Computed values

At the transition-state theory on ωB97M-V//r²SCAN+rVV10 level, the reaction Si-H* + ZnEt2 → Si-ZnEt* + C2H6 (ligand exchange on a hydrogen-ended surface) on H-terminated Si0.5Ge0.5(100)-(2×1) with one H per dimer atom (in-plane supercell area 1.22 nm²) (remark: not checked against measurements; one random arrangement of the alloy) shows a log10 of the rate constant of crossing the barrier in s⁻¹ (from the adsorbed state, 100 °C) of -9.3, a log10 of the rate constant of crossing the barrier in s⁻¹ (from the adsorbed state, 200 °C) of -4.6, a log10 of the rate constant of crossing the barrier in s⁻¹ (from the adsorbed state, 300 °C) of -1.5 and a log10 of the rate constant of crossing the barrier in s⁻¹ (from the adsorbed state, 400 °C) of 0.6.
At the transition-state theory on r²SCAN+rVV10 level, the reaction O-InMe2* + NH2 → O-InMe(CH2)* + NH3 (hydrogen abstraction by a radical; following O-H* + InMe3 → O-InMe2* + CH4; the grafted In is bonded to one O and one OH of the surface) on hydroxylated α-cristobalite SiO2(101) (single silanols, 4.9 OH/nm²) (A_cell = 1.63 nm²) (remark: not checked against measurements; depends by tenths of an eV on whether the radical is hydrogen-bonded; depends on whether the radical takes a hydrogen bond) shows a log10 of the rate constant of crossing the barrier in s⁻¹ (from the adsorbed state, 300 °C) of 9.2 and a log10 of the rate constant of crossing the barrier in s⁻¹ (from the adsorbed state, 400 °C) of 9.6.
According to transition-state theory on HSE06-D3(BJ)//r²SCAN+rVV10, the reaction Si-H* + InMe3 → Si-InMe2* + CH4 (ligand exchange on a hydrogen-ended surface) on Si(111) with each surface Si atom capped by one hydrogen atom (A_cell = 1.15 nm²) (remark: not checked against measurements) has a log10 of the rate constant of crossing the barrier in s⁻¹ (from the adsorbed state, 300 °C) of 1.5 and a log10 of the rate constant of crossing the barrier in s⁻¹ (from the adsorbed state, 400 °C) of 3.0.
At the transition-state theory on HSE06-D3(BJ)//r²SCAN+rVV10 level, the reaction H* + H* → H2(g) (recombinative desorption) at two bonded surface atoms (Si-H and C-H) on H-covered 4H-SiC(11-20) (in-plane supercell area 1.07 nm²) (remark: r2SCAN+rVV10 missed its lab check on barriers) shows a log10 of the rate constant of crossing the barrier in s⁻¹ (1100 °C) of 1.1, a log10 of the rate constant of crossing the barrier in s⁻¹ (1350 °C) of 3.1 and a log10 of the rate constant of crossing the barrier in s⁻¹ (1600 °C) of 4.5.
According to transition-state theory on rev-vdW-DF2//r²SCAN+rVV10, the reaction H* + H* → H2(g) (recombinative desorption) at two top atoms that surface each other across a trough (Ge-H and Ge-H) on (110) face of germanium capped with hydrogen atoms (in-plane supercell area 1.36 nm²) (remark: r2SCAN+rVV10 missed its lab check on barriers) has a log10 of the rate constant of crossing the barrier in s⁻¹ (300 °C) of 1.7, a log10 of the rate constant of crossing the barrier in s⁻¹ (400 °C) of 3.7 and a log10 of the rate constant of crossing the barrier in s⁻¹ (500 °C) of 5.1.
According to transition-state theory on rev-vdW-DF2//r²SCAN+rVV10, the reaction WF6 → WF5* + F* (dissociative adsorption) on bare (10-10)-oriented wurtzite ZnO substrate (in-plane supercell area 1.34 nm²) (remark: r2SCAN+rVV10 missed its lab check on barriers) has a log10 of the rate constant of crossing the barrier in s⁻¹ (from the adsorbed state, 100 °C) of 9.9, a log10 of the rate constant of crossing the barrier in s⁻¹ (from the adsorbed state, 200 °C) of 10.6, a log10 of the rate constant of crossing the barrier in s⁻¹ (from the adsorbed state, 300 °C) of 11.0 and a log10 of the rate constant of crossing the barrier in s⁻¹ (from the adsorbed state, 400 °C) of 11.3.
At the transition-state theory on r²SCAN+rVV10 level, the etch step (*N)2(*NH)GeF + HF(g) + H2O(g) → (*N)2GeF2···*NH2 + H2O(g) (HF adding across the Ge-N back bond (to *NH), with H2O as the proton's relay; Ge in place of the reacting Si atom) on β-Si3N4(0001) with NH2 and NH coverages of 6.0 and 6.0 nm⁻² (A_cell = 1.50 nm²) (remark: this method missed its lab check on barriers) shows a log10 of the rate constant of crossing the barrier in s⁻¹ (from the adsorbed state, 25 °C) of -3.2, a log10 of the rate constant of crossing the barrier in s⁻¹ (from the adsorbed state, 250 °C) of 3.2 and a log10 of the rate constant of crossing the barrier in s⁻¹ (from the adsorbed state, 600 °C) of 6.7.
According to transition-state theory on r²SCAN+rVV10, the reaction AsH3(g) → AsH2* + H* (dissociative adsorption) at the two atoms of one dimer (bare Si and bare Si) on clean Si(001)-(2×1) with one subsurface Sn atom just below the reaction site (in-plane supercell area 2.36 nm²) (remark: this method missed its lab check on barriers; the adsorbed state is at another site) has a log10 of the rate constant of crossing the barrier in s⁻¹ (from the adsorbed state, 400 °C) of 8.3, a log10 of the rate constant of crossing the barrier in s⁻¹ (from the adsorbed state, 600 °C) of 9.3, a log10 of the rate constant of crossing the barrier in s⁻¹ (from the adsorbed state, 800 °C) of 9.9 and a log10 of the rate constant of crossing the barrier in s⁻¹ (from the adsorbed state, 1000 °C) of 10.3.